Computed values

[r2SCAN+rVV10] hexagonal Cs6HgTe4 in P63mc: E_form = -1.1 eV per atom
[r²SCAN] tetragonal ordered Hf0.5Ti0.5N in I41/amd: E_form = -1.9 eV per atom